Relaxed structures from a DFT study of these cases:
- an O vacancy with 2 N in place of 2 O beside it near the interface of HfO2 on Si(001)
- an O vacancy near the interface of HfO2 on Si(001)

They can include metastable forms and reference structures, such as a clean host or a free molecule. Learned potentials proposed many of the starting structures, and made any amorphous part.

A periodic cell (H4Hf39N2O87Si104), relaxed in r2SCAN:
236
Lattice="10.8885 0 0 0 10.8885 0 -0.3885 -0.5417 31.6355" pbc="T T T"
O 6.517 9.6 0.017
O 1.353 9.366 0.167
O 1.184 4.149 0.304
Si 7.654 8.406 0.392
Si 0.167 10.481 0.379
Si 5.391 10.745 0.445
Si 2.409 3.083 0.537
Si 10.865 5.202 0.641
Si 7.464 3.194 0.737
Si 5.845 4.986 0.709
Si 2.416 8.234 0.681
Si 1.234 1.323 1.662
Si 9.343 9.492 1.697
Si 6.554 1.366 1.861
Si 9.306 4.048 1.931
Si 3.985 4.121 1.914
Si 6.701 6.81 1.89
Si 3.942 9.525 1.873
Si 1.147 6.764 1.951
Si 8.029 -0.001 3.11
Si 10.732 2.617 3.135
Si 2.551 0.032 3.163
Si 5.287 8.142 3.219
Si 10.64 8.167 3.195
Si 5.224 2.684 3.282
Si 2.592 5.459 3.253
Si 8.05 5.491 3.295
Si 9.36 1.325 4.535
Si 1.194 4.035 4.512
Si 1.16 9.542 4.51
Si 6.669 9.536 4.515
Si 3.872 1.339 4.61
Si 6.626 4.087 4.572
Si 3.91 6.825 4.607
Si 9.385 6.826 4.644
Si 5.288 -0.02 5.904
Si 10.7 -0.018 5.918
Si 2.524 2.718 5.94
Si 8.004 2.708 5.899
Si 5.262 5.44 5.944
Si 10.758 5.417 5.915
Si 2.518 8.187 5.91
Si 7.986 8.19 5.936
Si 1.16 1.357 7.271
Si 6.633 1.353 7.273
Si 3.892 4.08 7.3
Si 9.365 4.075 7.251
Si 1.196 6.795 7.29
Si 6.625 6.819 7.272
Si 3.905 9.526 7.254
Si 9.345 9.528 7.303
Si 2.541 0 8.605
Si 5.268 2.711 8.648
Si 10.705 2.724 8.635
Si 8.003 5.451 8.599
Si 5.247 8.163 8.628
Si 7.979 -0.001 8.669
Si 2.545 5.444 8.681
Si 10.701 8.15 8.653
Si 3.872 1.348 9.986
Si 9.353 1.379 9.997
Si 1.161 4.07 10.02
Si 6.648 4.11 9.959
Si 3.921 6.814 10.016
Si 9.333 6.783 10.004
Si 1.194 9.533 9.969
Si 6.588 9.513 10.005
Si 10.737 0.017 11.335
Si 8.007 2.777 11.339
Si 5.208 -0.015 11.371
Si 2.526 2.697 11.385
Si 5.294 5.438 11.357
Si 10.688 5.431 11.397
Si 7.929 8.118 11.365
Si 2.542 8.188 11.353
Si 6.573 1.438 12.597
Si 9.337 9.52 12.591
Si 3.927 4.067 12.678
Si 1.206 6.803 12.685
Si 1.173 1.349 12.781
Si 9.339 4.089 12.798
Si 6.608 6.757 12.799
Si 3.86 9.52 12.779
Si 7.968 0.072 13.846
Si 2.606 5.442 14.042
Si 10.673 8.172 13.972
Si 5.268 2.732 14.091
Si 5.181 8.104 14.15
Si 2.52 0.009 14.212
Si -0.147 2.745 14.181
Si 7.951 5.387 14.233
Si 6.614 9.632 15.149
Si 9.215 1.363 15.335
Si 9.435 6.786 15.405
Si 1.098 9.447 15.444
Si 3.936 1.41 15.508
Si 1.332 4.101 15.465
Si 6.521 4.045 15.615
Si 3.873 6.713 15.597
Si 8.057 8.372 16.51
Si 10.304 -0.256 16.589
Si 0.349 5.88 16.744
Si 1.984 7.65 16.663
Si 5.495 0.065 16.778
Si 7.653 2.355 16.821
Si 3.112 3.258 17.014
Si 4.937 5.11 17.069
O 9.145 9.511 17.181
O 6.623 1.139 17.304
O 6.885 7.644 17.301
O 4.899 10.004 17.947
O 10.591 0.428 18.038
H 8.361 2.898 18.001
H 2.216 8.059 18.063
O 0.012 5.378 18.217
N 2.61 2.549 18.43
O 5.515 5.709 18.476
Hf 5.952 7.98 19.106
O 7.752 8.921 19.346
Hf 1.116 1.457 19.421
Hf 9.238 10.225 19.362
O 1.688 10.321 19.512
O 3.891 7.883 19.582
O 10.589 2.799 19.759
O 8.578 6.069 19.777
Hf 3.664 9.984 19.77
O 8.105 0.898 19.863
N 5.952 2.974 19.912
Hf 10.119 4.81 19.996
O 4.202 1.009 20.211
Hf 3.924 3.152 20.219
O 10.149 8.683 20.272
Hf 6.817 4.839 20.448
O 2.498 4.612 20.556
O 5.541 9.682 20.573
Hf 6.246 1.065 20.711
O 8.554 3.739 20.724
O 6.54 7.064 20.719
O 10.502 0.329 20.797
O 2.002 1.955 21.143
O 4.841 5.065 21.119
Hf 8.423 7.79 21.145
Hf 3.348 6.589 21.159
Hf 9.263 1.962 21.4
Hf 0.841 9.548 21.483
O 0.347 5.212 21.574
O 1.521 7.6 21.575
O 2.906 10.003 21.674
O 7.763 9.774 21.819
O 7.35 1.925 22.19
O 3.983 2.893 22.301
Hf 1.696 3.78 22.34
O 4.457 7.686 22.314
O 9.152 6.289 22.385
O 6.922 4.863 22.517
O 5.281 0.466 22.645
O -0.202 2.793 22.599
Hf 3.241 0.863 22.687
Hf 5.758 9.107 22.693
O 10.2 8.658 22.82
O 3.058 5.457 22.973
Hf 0.18 6.718 22.989
Hf 5.022 4.503 23.231
O 7.429 7.908 23.235
O 1.014 -0.342 23.322
O 9.236 0.735 23.395
O 2.062 2.175 23.724
Hf 8.663 9.713 23.689
Hf 7.847 5.974 23.991
Hf 0.226 1.435 24.108
Hf 6.803 1.448 24.077
O 0.889 5 24.079
O 5.971 3.199 24.438
O 1.639 7.695 24.355
O 6.739 10.311 24.368
O 3.307 -0.289 24.466
O 5.738 5.961 24.517
O 5.007 8.568 24.737
O 9.944 6.618 24.827
Hf 2.633 5.978 24.963
O 3.66 4.212 25.096
O 8.559 4.385 25.211
Hf 1.663 9.561 25.226
O 5.168 1.272 25.59
O 0.259 2.829 25.556
O 8.902 9.585 25.694
O 0.754 0.373 25.832
O 8.018 1.479 25.762
Hf 10.524 4.77 25.763
O 7.667 7.006 25.84
Hf 4.777 10.232 25.867
Hf 5.694 7.234 26.076
Hf 4.412 2.954 26.366
O 3.676 6.818 26.503
O 1.417 5.625 26.557
Hf 9.421 7.743 26.555
O 0.367 8.672 26.75
Hf 7.806 3.265 26.831
O 3.067 9.459 26.779
O 5.941 4.163 26.896
O 6.261 9.194 27.032
Hf 8.023 -0.149 27.281
O 2.533 2.665 27.338
Hf 0.496 1.802 27.367
O 9.777 3.349 27.369
O 9.907 5.962 27.509
O 4.499 0.314 27.932
O 9.834 0.464 27.865
O 7.108 1.687 28.004
Hf 2.318 6.641 28.108
O 6.128 6.721 28.107
O 8.898 8.861 28.209
O 1.446 0.194 28.575
O 7.83 4.313 28.74
O 3.679 5.288 28.694
Hf -0.059 9.689 28.665
O 4.745 2.944 28.787
Hf 3.135 9.905 28.772
Hf 5.863 4.876 28.864
Hf 10.095 4.602 29.011
O 1.67 8.433 29.01
O 0.55 2.959 29.097
Hf 2.529 3.605 29.136
Hf 6.421 8.476 29.139
O 6.965 -0.448 29.185
O 1.204 5.347 29.197
Hf 5.645 1.149 29.255
O 4.454 8.501 29.297
O 7.511 7.382 30.511
O 10.201 10.211 30.506
O 4.478 0.027 30.691
O 2.782 2.441 30.751
O 5.384 4.88 30.798
H 7.315 2.304 30.908
O 9.762 5.113 30.912
H 2.687 7.004 31.174

A periodic cell (H4Hf39N2O87Si104, charge -1, net moment 1 μB), relaxed in r2SCAN:
236
Lattice="10.8885 0 0 0 10.8885 0 -0.3885 -0.5417 31.6355" pbc="T T T"
O 1.408 9.439 0.131
O 1.248 4.233 0.259
Si 7.707 8.454 0.389
Si 0.191 10.516 0.383
Si 5.504 10.831 0.486
Si 2.423 3.115 0.559
Si 0.01 5.248 0.638
Si 5.88 5.015 0.719
Si 2.465 8.306 0.676
Si 7.518 3.237 0.755
Si 1.248 1.369 1.678
Si 9.388 9.527 1.721
Si 6.638 1.422 1.925
Si 4.021 4.149 1.92
Si 1.19 6.825 1.939
Si 6.736 6.859 1.88
Si 4.004 9.594 1.863
Si 9.357 4.098 1.95
Si 8.096 0.042 3.157
Si 2.6 0.085 3.167
Si 10.772 2.67 3.167
Si 5.334 8.199 3.224
Si 10.694 8.211 3.216
Si 5.271 2.735 3.312
Si 2.633 5.51 3.253
Si 8.094 5.551 3.3
Si 1.244 4.091 4.538
Si 1.214 9.596 4.529
Si 6.716 9.581 4.546
Si 3.915 1.388 4.637
Si 9.418 1.375 4.579
Si 6.675 4.149 4.592
Si 3.957 6.877 4.615
Si 9.428 6.877 4.667
Si 5.334 0.031 5.932
Si 10.764 0.035 5.95
Si 8.052 2.768 5.92
Si 10.803 5.471 5.941
Si 2.57 8.241 5.927
Si 2.576 2.773 5.969
Si 5.312 5.5 5.965
Si 8.038 8.241 5.968
Si 1.217 1.411 7.313
Si 6.684 1.415 7.298
Si 3.949 4.138 7.333
Si 9.412 4.127 7.287
Si 1.246 6.855 7.318
Si 6.675 6.87 7.311
Si 3.951 9.574 7.292
Si 9.4 9.586 7.336
Si 2.596 0.054 8.647
Si 8.053 5.502 8.637
Si 8.035 0.066 8.688
Si 5.326 2.771 8.679
Si 10.758 2.78 8.667
Si 2.598 5.506 8.704
Si 5.297 8.213 8.663
Si 10.757 8.211 8.683
Si 3.933 1.408 10.025
Si 9.408 1.439 10.04
Si 6.704 4.161 10.017
Si 9.386 6.845 10.038
Si 1.244 9.59 10.024
Si 6.636 9.586 10.025
Si 1.216 4.135 10.052
Si 3.973 6.862 10.067
Si -0.101 0.082 11.385
Si 5.271 0.05 11.399
Si 2.588 2.767 11.402
Si 8.072 2.829 11.39
Si 5.341 5.484 11.415
Si 10.744 5.495 11.42
Si 2.601 8.242 11.4
Si 7.979 8.196 11.365
Si 9.358 9.591 12.634
Si 6.647 1.475 12.656
Si 1.265 6.851 12.738
Si 1.234 1.439 12.812
Si 3.987 4.092 12.758
Si 9.415 4.152 12.842
Si 6.664 6.848 12.816
Si 3.918 9.591 12.824
Si 8.05 0.157 13.927
Si 10.714 8.241 13.972
Si 2.653 5.474 14.097
Si 2.584 0.101 14.22
Si -0.101 2.785 14.225
Si 5.366 2.761 14.153
Si 7.999 5.473 14.219
Si 5.249 8.184 14.178
Si 6.673 9.702 15.256
Si 9.095 1.634 15.403
Si 9.486 6.856 15.427
Si 1.096 9.585 15.424
Si 4.013 1.446 15.601
Si 6.636 4.113 15.6
Si 1.383 4.152 15.575
Si 3.915 6.789 15.62
Si 10.276 -0.028 16.491
Si 8.145 8.433 16.48
Si 1.972 7.75 16.627
Si 0.364 5.943 16.726
Si 5.442 0.013 16.882
Si 3.145 3.196 16.979
Si 5 5.141 17.068
O 9.206 9.63 17.177
O 7.19 7.784 17.597
O 6.417 1.037 17.72
H 8.154 2.959 17.894
O 10.606 0.57 18.016
H 2.173 8.194 18.028
O 4.801 9.824 18.024
O 0.005 5.493 18.259
N 2.703 2.416 18.46
O 5.59 5.87 18.484
Si 7.101 2.232 18.605
Hf 5.848 8.026 19.039
Hf 9.2 10.312 19.195
Hf 1.122 1.505 19.347
O 7.351 9.594 19.444
N 5.989 3.151 19.456
O 3.746 7.768 19.604
O 1.556 10.322 19.564
O 8.012 1.195 19.657
Hf 3.504 9.887 19.74
O 8.542 6.177 19.822
O 10.637 2.868 19.862
Hf 10.101 4.852 19.938
O 9.95 8.73 20.115
Hf 3.999 2.985 20.161
O 4.444 0.829 20.299
Hf 6.761 4.986 20.333
O 2.494 4.408 20.51
O 8.458 3.779 20.613
O 5.235 9.383 20.737
Hf 6.376 0.231 20.84
O 10.279 0.344 20.775
O 6.515 7.228 20.78
O 4.801 4.957 21.015
Hf 3.162 6.391 21.044
O 2.103 1.848 21.102
Hf 8.46 7.749 21.192
Hf 9.181 2.031 21.394
Hf 0.717 9.548 21.45
O 0.368 5.209 21.512
O 1.394 7.601 21.514
O 2.766 9.998 21.689
O 7.537 9.779 21.931
O 7.225 1.714 22.036
O 4.22 2.703 22.278
Hf 1.614 3.659 22.256
O 6.863 4.955 22.411
O 9.116 6.225 22.378
O 4.241 7.348 22.358
O 10.597 2.766 22.62
Hf 3.344 0.787 22.679
O 10.005 8.588 22.654
Hf 5.595 8.658 22.699
O 5.346 0.057 22.812
O 2.986 5.214 22.908
Hf 0.148 6.662 22.991
Hf 5.04 4.421 23.189
O 7.435 7.886 23.319
O 9.124 0.709 23.362
O 0.769 10.364 23.373
O 2.009 2.046 23.614
Hf 8.624 9.675 23.724
Hf 6.815 1.438 24.039
O 0.826 4.931 24.027
Hf 7.788 5.913 24.005
Hf 0.17 1.349 24.107
O 6.265 3.273 24.333
O 1.611 7.592 24.304
O 3.197 -0.368 24.438
O 5.676 5.963 24.477
O 5.029 8.576 24.685
O 9.91 6.595 24.799
Hf 2.62 5.841 24.906
O 6.851 -0.421 24.965
O 3.696 4.097 25.088
O 8.561 4.398 25.165
Hf 1.582 9.466 25.223
O 4.985 1.384 25.359
O 0.255 2.768 25.527
O 8.165 1.605 25.638
O 9.069 9.497 25.623
Hf 10.501 4.696 25.741
O 0.725 0.32 25.823
Hf 4.769 10.291 25.763
O 7.607 6.943 25.867
Hf 5.635 7.208 26.126
O 3.617 6.749 26.44
Hf 4.302 2.877 26.499
O 1.391 5.528 26.487
Hf 9.399 7.647 26.561
Hf 7.712 3.285 26.731
O 3.064 9.37 26.702
O 0.369 8.54 26.758
O 5.834 4.184 26.858
Hf 7.894 -0.171 27.009
O 6.135 9.119 27.029
O 9.702 3.308 27.315
Hf 0.383 1.752 27.363
O 2.42 2.659 27.379
O 9.876 5.888 27.479
O 6.885 1.649 27.69
O 4.379 0.38 27.805
O 9.718 0.405 27.774
Hf 2.202 6.588 28.05
O 6.027 6.732 28.149
O 8.81 8.804 28.141
O 1.345 0.156 28.522
Hf 3.041 9.851 28.634
O 7.753 4.265 28.693
O 3.575 5.275 28.697
Hf -0.189 9.68 28.656
O 4.679 2.944 28.765
Hf 5.779 4.862 28.857
O 6.957 -0.396 29.017
Hf 9.979 4.534 29.009
O 1.632 8.39 28.963
O 0.424 2.905 29.109
O 1.092 5.309 29.138
Hf 6.429 8.524 29.15
Hf 5.587 1.122 29.169
Hf 2.398 3.595 29.179
O 4.468 8.682 29.349
O 7.548 7.431 30.495
O 10.176 10.194 30.497
O 2.737 2.412 30.737
O 4.66 0.205 30.762
O 5.387 4.875 30.787
H 7.344 2.325 30.923
O 9.749 5.096 30.901
H 2.719 7.069 31.16
O 6.215 9.139 31.614

A periodic cell (H4Hf39N2O87Si104), relaxed in r2SCAN:
236
Lattice="10.8885 0 0 0 10.8885 0 -0.3885 -0.5417 31.6355" pbc="T T T"
O 1.363 9.419 0.144
O 1.218 4.222 0.261
Si 7.676 8.442 0.379
Si 0.163 10.516 0.383
Si 5.412 10.778 0.411
Si 2.405 3.119 0.554
Si 10.873 5.242 0.639
Si 7.472 3.232 0.727
Si 5.846 5.021 0.713
Si 2.418 8.281 0.673
Si 1.228 1.367 1.667
Si 9.348 9.531 1.706
Si 6.563 1.399 1.846
Si 9.32 4.084 1.927
Si 3.99 4.159 1.919
Si 1.151 6.812 1.946
Si 6.711 6.855 1.877
Si 3.96 9.569 1.853
Si 8.036 0.046 3.115
Si 10.741 2.665 3.147
Si 2.572 0.079 3.153
Si 5.304 8.192 3.214
Si 10.654 8.212 3.202
Si 5.24 2.721 3.279
Si 2.601 5.509 3.254
Si 8.068 5.54 3.285
Si 9.372 1.372 4.545
Si 1.211 4.085 4.525
Si 1.182 9.593 4.511
Si 6.683 9.582 4.526
Si 3.889 1.383 4.617
Si 6.647 4.134 4.565
Si 3.927 6.875 4.607
Si 9.399 6.871 4.652
Si 5.305 0.03 5.917
Si 10.724 0.035 5.917
Si 2.549 2.768 5.948
Si 8.023 2.766 5.904
Si 5.287 5.489 5.938
Si 10.777 5.471 5.927
Si 2.541 8.242 5.912
Si 8.008 8.24 5.945
Si 1.182 1.408 7.283
Si 6.656 1.411 7.284
Si 3.925 4.134 7.309
Si 9.386 4.128 7.27
Si 1.222 6.855 7.301
Si 6.648 6.864 7.283
Si 3.923 9.575 7.275
Si 9.372 9.585 7.311
Si 2.56 0.055 8.622
Si 10.737 2.781 8.645
Si 8.029 5.508 8.618
Si 5.272 8.206 8.637
Si 8.011 0.061 8.67
Si 5.298 2.769 8.662
Si 2.583 5.506 8.68
Si 10.733 8.218 8.66
Si 3.896 1.405 10.001
Si 9.388 1.438 10.015
Si 1.206 4.136 10.024
Si 6.682 4.162 9.992
Si 3.952 6.862 10.047
Si 9.367 6.857 10.016
Si 1.22 9.59 10.007
Si 6.614 9.572 10
Si 5.233 0.032 11.355
Si -0.123 0.088 11.369
Si 2.563 2.768 11.393
Si 8.057 2.834 11.36
Si 5.326 5.485 11.393
Si 10.745 5.514 11.377
Si 2.582 8.245 11.382
Si 7.964 8.201 11.36
Si 6.606 1.467 12.586
Si 9.345 9.605 12.63
Si 3.966 4.106 12.737
Si 1.248 6.861 12.724
Si 1.207 1.436 12.806
Si 9.421 4.176 12.782
Si 6.642 6.846 12.803
Si 3.894 9.59 12.809
Si 7.981 0.162 13.896
Si 10.7 8.251 13.97
Si 5.34 2.726 14.103
Si 2.639 5.481 14.083
Si 2.569 0.108 14.214
Si -0.106 2.842 14.204
Si 8.036 5.482 14.184
Si 5.238 8.187 14.162
Si 9.039 1.694 15.317
Si 6.651 9.699 15.259
Si 9.49 6.867 15.438
Si 1.073 9.606 15.415
Si 6.763 3.979 15.501
Si 4.008 1.439 15.597
Si 1.391 4.167 15.585
Si 3.95 6.755 15.591
Si 10.216 0.019 16.522
Si 8.132 8.441 16.482
Si 1.989 7.748 16.632
Si 0.369 5.95 16.744
Si 5.445 0.021 16.892
Si 3.153 3.178 16.99
Si 5.071 5.056 17.09
O 9.176 9.662 17.176
O 7.181 7.784 17.591
O 6.451 1.065 17.671
H 8.16 2.966 17.923
O 10.569 0.604 18.027
H 2.201 8.195 18.027
O 4.806 9.845 18.031
O 0.012 5.494 18.27
N 2.709 2.415 18.467
O 5.611 5.844 18.467
Si 7.107 2.227 18.628
Hf 5.857 8.035 19.059
Hf 9.195 10.306 19.226
Hf 1.131 1.508 19.373
N 5.992 3.16 19.449
O 7.343 9.604 19.436
O 3.766 7.768 19.604
O 1.561 10.327 19.566
O 8.005 1.195 19.671
O 8.56 6.173 19.836
Hf 3.515 9.897 19.761
O -0.244 2.869 19.873
Hf 10.117 4.854 19.965
O 9.952 8.727 20.129
Hf 4.008 2.991 20.187
O 4.463 0.833 20.29
Hf 6.783 4.986 20.358
O 2.506 4.41 20.523
O 8.472 3.777 20.632
O 10.285 0.347 20.782
O 6.533 7.215 20.769
O 5.245 9.381 20.753
Hf 6.38 0.233 20.872
O 4.815 4.955 21.02
O 2.113 1.849 21.116
Hf 3.177 6.395 21.062
Hf 8.472 7.742 21.221
Hf 9.196 2.03 21.42
O 0.39 5.217 21.529
O 1.415 7.61 21.525
Hf 0.729 9.552 21.475
O 2.781 10.006 21.697
O 7.562 9.778 21.928
O 7.238 1.718 22.055
O 4.225 2.706 22.29
Hf 1.631 3.669 22.284
O 6.879 4.964 22.423
O 9.139 6.222 22.395
O 4.268 7.35 22.365
O -0.276 2.77 22.636
Hf 3.346 0.787 22.711
O 10.025 8.593 22.672
Hf 5.605 8.67 22.73
O 5.356 0.062 22.819
O 3.003 5.226 22.92
Hf 0.172 6.671 23.014
Hf 5.055 4.429 23.207
O 7.448 7.884 23.313
O 9.143 0.709 23.37
O 0.803 10.382 23.38
O 2.023 2.058 23.635
Hf 8.63 9.681 23.748
O 0.848 4.936 24.045
Hf 7.814 5.914 24.027
Hf 0.184 1.351 24.131
Hf 6.834 1.441 24.063
O 6.274 3.276 24.334
O 1.632 7.604 24.32
O 3.221 -0.36 24.46
O 5.703 5.967 24.493
O 5.038 8.586 24.705
O 9.934 6.597 24.814
Hf 2.639 5.855 24.93
O 6.884 10.453 24.957
O 3.722 4.11 25.099
O 8.58 4.402 25.192
Hf 1.614 9.472 25.268
O 5.019 1.381 25.382
O 0.278 2.773 25.546
O 9.12 9.511 25.635
O 8.183 1.604 25.654
O 0.746 0.323 25.84
Hf 10.529 4.703 25.762
Hf 4.78 10.294 25.804
O 7.637 6.976 25.857
Hf 5.662 7.214 26.135
O 3.64 6.778 26.445
Hf 4.328 2.886 26.508
O 1.416 5.552 26.511
Hf 9.428 7.657 26.577
Hf 7.747 3.279 26.762
O 0.406 8.53 26.789
O 3.079 9.414 26.753
O 5.87 4.173 26.869
Hf 7.931 -0.183 27.037
O 6.165 9.127 27.04
O 9.734 3.318 27.335
Hf 0.414 1.76 27.386
O 2.453 2.67 27.389
O 9.891 5.896 27.491
O 6.918 1.634 27.718
O 4.423 0.386 27.824
O 9.745 0.419 27.789
Hf 2.248 6.632 28.074
O 6.092 6.715 28.132
O 8.831 8.827 28.141
O 1.373 0.174 28.546
O 7.779 4.254 28.716
O 3.61 5.288 28.682
Hf -0.145 9.691 28.672
Hf 3.097 9.884 28.729
O 4.711 2.947 28.782
Hf 5.812 4.862 28.866
Hf 10.018 4.552 29.022
O 1.656 8.432 29.006
O 6.959 -0.409 29.059
O 0.462 2.929 29.119
Hf 5.621 1.13 29.19
Hf 2.432 3.621 29.181
O 1.128 5.342 29.153
Hf 6.431 8.505 29.153
O 4.454 8.555 29.282
O 7.551 7.413 30.495
O 10.169 10.212 30.497
O 4.506 0.059 30.639
O 2.755 2.438 30.748
O 5.366 4.899 30.787
H 7.293 2.339 30.885
O 9.744 5.12 30.903
H 2.676 7.047 31.159
O 6.156 9.1 31.569

A periodic cell (H4Hf39N2O87Si104, charge -2), relaxed in r2SCAN:
236
Lattice="10.8885 0 0 0 10.8885 0 -0.3885 -0.5417 31.6355" pbc="T T T"
O 1.418 9.443 0.13
O 1.253 4.235 0.26
Si 7.71 8.459 0.392
Si 0.197 10.515 0.381
Si 5.525 10.849 0.508
Si 2.425 3.114 0.562
Si 0.014 5.251 0.638
Si 5.889 5.014 0.72
Si 2.475 8.313 0.683
Si 7.529 3.239 0.765
Si 1.25 1.37 1.683
Si 9.397 9.527 1.725
Si 4.029 4.149 1.921
Si 1.197 6.828 1.94
Si 6.74 6.861 1.883
Si 4.013 9.605 1.87
Si 6.655 1.43 1.95
Si 9.365 4.104 1.959
Si 8.111 0.042 3.172
Si 2.604 0.089 3.177
Si 10.778 2.674 3.176
Si 5.34 8.204 3.231
Si 10.702 8.213 3.223
Si 5.277 2.743 3.325
Si 2.64 5.511 3.258
Si 8.098 5.556 3.309
Si 1.251 4.095 4.548
Si 1.22 9.599 4.541
Si 3.919 1.393 4.648
Si 9.429 1.378 4.595
Si 6.679 4.157 4.607
Si 3.962 6.88 4.624
Si 6.723 9.582 4.557
Si 9.434 6.881 4.677
Si 5.339 0.034 5.943
Si 8.057 2.77 5.931
Si 2.576 8.242 5.94
Si 10.773 0.038 5.967
Si 2.582 2.778 5.983
Si 5.316 5.506 5.981
Si 10.808 5.474 5.952
Si 8.043 8.243 5.982
Si 1.228 1.412 7.331
Si 6.691 1.415 7.309
Si 9.419 4.125 7.297
Si 1.252 6.855 7.333
Si 6.683 6.872 7.329
Si 3.96 9.575 7.305
Si 3.954 4.14 7.351
Si 9.406 9.586 7.352
Si 2.608 0.055 8.665
Si 8.04 0.069 8.705
Si 5.335 2.772 8.693
Si 10.762 2.78 8.682
Si 2.599 5.505 8.725
Si 8.061 5.499 8.651
Si 5.304 8.218 8.683
Si 10.761 8.208 8.7
Si 3.942 1.415 10.044
Si 6.708 4.164 10.036
Si 1.247 9.593 10.038
Si 6.64 9.596 10.047
Si 9.409 1.442 10.059
Si 1.21 4.136 10.074
Si 9.387 6.843 10.057
Si 3.975 6.866 10.084
Si -0.096 0.082 11.401
Si 5.284 0.067 11.428
Si 2.597 2.776 11.416
Si 8.075 2.829 11.413
Si 5.344 5.485 11.432
Si 2.603 8.244 11.415
Si 7.975 8.189 11.379
Si 10.732 5.488 11.451
Si 9.367 9.574 12.639
Si 6.665 1.482 12.702
Si 1.249 1.442 12.823
Si 4.013 4.077 12.78
Si 1.277 6.839 12.752
Si 6.677 6.831 12.842
Si 3.929 9.59 12.836
Si 9.402 4.144 12.885
Si 8.088 0.159 13.944
Si -0.171 8.225 13.973
Si 2.673 5.471 14.111
Si 2.596 0.099 14.229
Si -0.102 2.76 14.24
Si 5.396 2.792 14.203
Si 5.25 8.175 14.19
Si 7.952 5.437 14.273
Si 6.686 9.7 15.248
Si 9.098 1.63 15.444
Si 9.477 6.838 15.418
Si 1.091 9.587 15.42
Si 4.023 1.452 15.608
Si 1.386 4.146 15.572
Si 6.611 4.108 15.729
Si 3.882 6.824 15.65
Si 10.292 -0.031 16.466
Si 8.156 8.429 16.471
Si 1.938 7.769 16.625
Si 0.359 5.942 16.713
Si 5.447 0.004 16.871
Si 3.154 3.215 16.97
Si 4.962 5.188 17.043
O 9.218 9.624 17.171
O 7.2 7.79 17.596
O 6.415 0.999 17.753
H 8.209 2.915 17.885
O 10.624 0.562 18.005
H 2.14 8.204 18.03
O 4.803 9.809 18.018
O 0.003 5.492 18.253
N 2.705 2.419 18.453
O 5.593 5.882 18.492
Si 7.108 2.238 18.568
Hf 5.847 8.018 19.019
Hf 9.206 10.318 19.173
Hf 1.123 1.506 19.325
N 5.999 3.138 19.454
O 7.366 9.58 19.455
O 3.736 7.769 19.602
O 1.557 10.323 19.56
O 8.021 1.191 19.653
Hf 3.503 9.88 19.722
O 8.539 6.184 19.813
O 10.641 2.869 19.858
Hf 10.098 4.853 19.922
Hf 4.002 2.982 20.135
O 9.958 8.734 20.103
O 4.436 0.829 20.303
Hf 6.75 4.984 20.301
O 2.493 4.409 20.5
O 8.457 3.783 20.6
O 5.233 9.389 20.724
Hf 6.38 0.236 20.811
O 10.283 0.343 20.771
O 6.509 7.238 20.784
O 4.8 4.958 21.004
Hf 3.16 6.39 21.029
O 2.102 1.849 21.091
Hf 8.457 7.756 21.165
Hf 9.176 2.033 21.372
Hf 0.714 9.55 21.432
O 0.364 5.205 21.502
O 1.388 7.597 21.507
O 2.761 9.994 21.681
O 7.525 9.787 21.935
O 7.222 1.714 22.023
Hf 1.612 3.653 22.234
O 4.22 2.705 22.267
O 4.233 7.346 22.35
O 6.861 4.955 22.397
O 9.112 6.229 22.367
O 10.595 2.763 22.61
O 9.999 8.586 22.639
Hf 3.349 0.789 22.651
Hf 5.597 8.654 22.672
O 5.345 0.059 22.808
O 2.985 5.207 22.899
Hf 0.142 6.659 22.974
Hf 5.04 4.417 23.168
O 7.433 7.887 23.319
O 9.114 0.711 23.361
O 0.753 10.355 23.369
O 2.008 2.038 23.599
Hf 8.627 9.672 23.706
Hf 6.811 1.434 24.02
O 0.821 4.931 24.017
Hf 7.781 5.913 23.985
Hf 0.168 1.349 24.09
O 6.266 3.27 24.323
O 1.606 7.588 24.297
O 3.19 -0.371 24.422
O 5.668 5.958 24.466
O 5.031 8.573 24.67
O 9.906 6.595 24.791
Hf 2.616 5.835 24.889
O 6.84 -0.414 24.97
O 3.687 4.091 25.083
O 8.556 4.398 25.153
Hf 1.574 9.466 25.2
O 4.975 1.385 25.35
O 0.248 2.766 25.516
O 8.158 1.604 25.634
O 9.051 9.491 25.614
Hf 10.496 4.694 25.727
Hf 4.765 10.289 25.738
O 0.721 0.321 25.813
O 7.599 6.93 25.865
Hf 5.628 7.205 26.111
O 3.613 6.738 26.432
Hf 4.292 2.873 26.491
O 1.387 5.519 26.475
Hf 9.39 7.644 26.548
Hf 7.703 3.285 26.715
O 0.357 8.546 26.746
O 3.062 9.356 26.679
O 5.824 4.181 26.852
Hf 7.881 -0.169 26.992
O 6.127 9.115 27.021
Hf 0.373 1.748 27.349
O 9.694 3.305 27.305
O 2.409 2.653 27.374
O 9.875 5.885 27.471
O 6.88 1.655 27.687
O 4.367 0.377 27.796
O 9.711 0.399 27.764
Hf 2.194 6.573 28.037
O 6.009 6.733 28.147
O 8.804 8.794 28.137
O 1.339 0.148 28.51
Hf -0.201 9.674 28.643
Hf 3.027 9.84 28.601
O 7.748 4.27 28.683
O 3.566 5.269 28.699
O 4.669 2.94 28.761
Hf 5.771 4.858 28.85
O 1.629 8.374 28.947
O 6.954 -0.397 29.003
Hf 9.97 4.528 29
O 0.413 2.896 29.102
O 1.085 5.298 29.13
Hf 6.426 8.525 29.14
Hf 5.577 1.116 29.16
Hf 2.388 3.584 29.175
O 4.471 8.717 29.36
O 7.542 7.439 30.496
O 10.182 10.184 30.493
O 2.728 2.404 30.735
O 4.702 0.244 30.793
O 5.397 4.867 30.785
H 7.359 2.323 30.936
O 9.752 5.088 30.896
H 2.729 7.077 31.166
O 6.225 9.151 31.632
